amorphous HfO₂ surface with an OH density of 6.7 nm⁻², reaction O-[C5H10F3Si]* + Hf(NMe2)4 → O-Hf(NMe2)3* + [C5H10F3Si]NMe2 (Hf(NMe2)4 = tetrakis(dimethylamido)hafnium) at a full inhibitor layer of (dimethylamino)dimethyl(3,3,3-trifluoropropyl)silane (bound by SiMe2(C2H4CF3)(NMe2) + H* → SiC5H10F3* + C2H7N; 1.7 per nm²), less one molecule per cell,, 1.19 nm² periodic slab, gas held at 10 Pa by transition-state theory on HSE06-D3(BJ)//r2SCAN+rVV10 (remark: not checked against measurements; an unconfirmed saddle; one patch of a glass that a learned potential made; the separated products may be too high; with estimated vibrations) -> log10 of the net rate per site in s⁻¹, ignoring competing reactions (150 °C) -11.0, log10 of the net rate per site in s⁻¹, ignoring competing reactions (250 °C) -8.9, log10 of the net rate per site in s⁻¹, ignoring competing reactions (350 °C) -8.7